First-principles data

## clean α-Al2O3(0001) surface, N atom (bonded to 2 H and N, and to Al of the surface) of intact adsorbed N2H4, surface concentration Γ = 0.73 nm⁻²
HSE06 ΔSCF on r2SCAN+rVV10 geometries results
remark: not checked against measurements
N 1s XPS chemical shift referenced to the N atom bonded to N and 2 H in the free N2H4 molecule: 1.23 eV